Computed values

r2SCAN meta-GGA gives Cr2N (Pnnm, #58) a total magnetic moment per atom of 0.0 μ_B/atom.
r2SCAN meta-GGA gives Y5Fe2Ni (P3m1) a total magnetic moment per atom of 0.4 μ_B/atom.
r2SCAN+U+rVV10 predicts that BiCo2GaO5 (Pca2_1, #29) has a total magnetic moment per atom of 0.0 μ_B/atom.
r2SCAN+rVV10 predicts that Rh2GeS5 (Pnnm, #58) has a total magnetic moment per atom of 0.0 μ_B/atom.
r2SCAN+rVV10 gives SnSe5 (C2/m, #12) a total magnetic moment per atom of 0.0 μ_B/atom.
r2SCAN meta-GGA predicts that SnIrO4 (Cmmm, #65) (remark: the magnetic order is undecided) has a total magnetic moment per atom of 0.0 μ_B/atom.
r2SCAN+rVV10 predicts that SnSb2O7 (Cmmm, #65) has a total magnetic moment per atom of 0.0 μ_B/atom.
r2SCAN+U+rVV10 gives FeAlW2O6F6 (R3, #146) a total magnetic moment per atom of 0.0 μ_B/atom.